Calculated properties

HSE06 ΔSCF on r2SCAN+rVV10 geometries predicts that a surface O atom (bonded to Si, and to Hf of the adsorbate; 0.1 Å above the adsorbate-free surface's top heavy atom) beside the adsorbed product of the step O-Hf(MeCp)2(OMe)* + H2O → O-Hf(MeCp)(OH)(OMe)* + MeCpH (earlier: Hf(MeCp)2Me(OMe) binds at O-H and loses Me as CH4) on α-cristobalite SiO2(101) with 4.9 Q³ silanols/nm² (adsorbed at a surface density of 0.61 × 10¹⁴ per cm²) (remark: its lab check passed, but had no case like this; the product may have lower forms) has an O 1s binding energy (referenced to the vacuum level of the adsorbate-free surface, calibrated to one measured line) of 536.79 eV and an O 1s CLS relative to the substrate component of -1.16 eV.